First-principles data

## InPO4 [Pnma, No. 62], at 300 kelvin
r²SCAN results
frequency below which heat is carried (50%): 55 cm-1
frequency below which heat is carried (90%): 183 cm-1